{"compound": "a-Si0.77Mg0.23OxNy (N/(N+O) = 0.38)", "method": "r²SCAN with HSE06's shift", "remark": "a learned potential made the glass", "calculated Tauc gap [eV]": 5.13, "refractive index at 633 nm": 1.739}
{"compound": "a-Sn0.68In0.21Al0.11O1.84", "method": "r²SCAN with HSE06's shift", "remark": "a learned potential made the glass", "calculated Tauc gap [eV]": 2.31, "refractive index at 633 nm": 2.059}
{"compound": "a-Ga0.37Sn0.3Si0.22Zn0.11O1.705", "method": "r²SCAN with HSE06's shift", "remark": "a learned potential made the glass", "calculated Tauc gap [eV]": 3.18, "refractive index at 633 nm": 1.857}
{"compound": "a-Al0.39Hf0.34Sr0.27O1.535", "method": "r²SCAN with HSE06's shift", "remark": "a learned potential made the glass", "calculated Tauc gap [eV]": 5.68, "refractive index at 633 nm": 1.833}
{"compound": "amorphous Sn31Si30In21Zn18 oxide", "method": "r²SCAN with HSE06's shift", "remark": "a learned potential made the glass", "calculated Tauc gap [eV]": 2.96, "refractive index at 633 nm": 1.867}
{"compound": "a-Nb0.37La0.32Zr0.31O2.025", "method": "r²SCAN with HSE06's shift", "remark": "a learned potential made the glass", "calculated Tauc gap [eV]": 4.49, "refractive index at 633 nm": 2.124}
{"compound": "a-Si0.63Mg0.22Zr0.15O1.78", "method": "r²SCAN with HSE06's shift", "remark": "a learned potential made the glass", "calculated Tauc gap [eV]": 6.00, "refractive index at 633 nm": 1.613}
{"compound": "a-La0.35Te0.65O1.825", "method": "r²SCAN with HSE06's shift", "remark": "a learned potential made the glass", "calculated Tauc gap [eV]": 3.85, "refractive index at 633 nm": 2.039}